First-principles data

1. TiS2(0001)/Bi2O3(010): r2SCAN+rVV10 work of separation 0.277 J/m², shortest distance across 2.96 Å, interface dipole 0.851 eV
2. Al(110)/Co2MnGe(111), coincidence cell 4: r2SCAN+rVV10 work of separation 4.64 J/m², shortest distance across 2.27 Å, contact potential 0.153 eV
3. Ni3P(110)/ScNi2(111): r2SCAN+rVV10 work of separation 3.54 J/m², shortest distance across 2.21 Å, contact potential 1.09 eV
4. VNi3(001)/CrB4(101): r2SCAN+rVV10 work of separation 4.75 J/m², shortest distance across 1.98 Å, contact potential -0.494 eV
5. BeSe(110)/Ca2Ga2O5(010): r2SCAN+rVV10 work of separation 1.71 J/m², shortest distance across 1.50 Å, interface dipole 1.07 eV
6. I4/mmm Y2BiO2(001) on P6/mmm LaZn5(10-10), fit 3: r2SCAN+rVV10 work of separation 2.28 J/m², shortest distance across 2.93 Å, contact potential 0.0254 eV
7. AlF3(01-12)/CuBS2(101): r2SCAN+rVV10 work of separation 0.503 J/m², shortest distance across 2.09 Å, interface dipole 0.923 eV
8. R-3m KYS2(10-14) on F-43m GaAs(110): r2SCAN+rVV10 work of separation 0.528 J/m², shortest distance across 2.43 Å, interface dipole -1.36 eV
9. YTaO4(001)/CaCN2(01-12): r2SCAN+rVV10 work of separation 0.864 J/m², shortest distance across 2.30 Å, interface dipole 0.714 eV
10. CuBS2(101)/rhombohedral Al2O3(01-12): r2SCAN+rVV10 work of separation 0.758 J/m², shortest distance across 1.98 Å, interface dipole 0.855 eV
11. PtSe2(0001)/Cu2CdGeS4(010): r2SCAN+rVV10 (remark: this method failed a lab check: work of separation) work of separation 0.414 J/m²
12. Ti3AlC2(0001)/Cu(111): r2SCAN+rVV10 work of separation 4.29 J/m², shortest distance across 2.50 Å, contact potential -0.0924 eV